Calculated properties

rhombohedral TlCdPSe (R3m, rhombohedral) by DFT-r2SCAN => volume 28 Å³ per atom
hexagonal Zn4RhIrSi2 (P-6m2, hexagonal) by vdW-DF-cx => volume 15 Å³ per atom
TaMn4Ru (F-43m), +2% biaxial strain in the (111) plane by DFT-HSE06 => volume 12 Å³ per atom
rhombohedral MoNaCl6 (R-3, rhombohedral), +2% axial strain in the [0001] direction by DFT-PBEsol => volume 25 Å³ per atom
tetragonal Rb2SeCl4Br2 (I4/mmm, tetragonal) by PBEsol+D3(BJ)-ATM => volume 27 Å³ per atom
Ca3GeO5 (P-43m) by DFT (LDA) => volume 14 Å³ per atom
monoclinic Au5Pt (C2/m, monoclinic), under 4 GPa pressure by DFT-PBEsol => volume 16 Å³ per atom
tetragonal ScY2Mg (P4/mmm, tetragonal) by MS-B86bl => volume 29 Å³ per atom